We ran r2SCAN+rVV10 on Pb2LaAgS4 (Cmcm) and found that its theoretical E_gap is 1.6 eV.
When monoclinic K2Y2USe6 (potassium yttrium uranium selenide) (#12) is calculated with hybrid DFT (HSE06), the theoretical E_gap is 2.5 eV.
When orthorhombic NaBaAs2 (sodium barium arsenide) (#62) is calculated with hybrid DFT (HSE06), the theoretical E_gap is 0.0 eV.
When cubic LuHO (#216) is calculated with hybrid DFT (HSE06), the theoretical E_gap is 5.0 eV.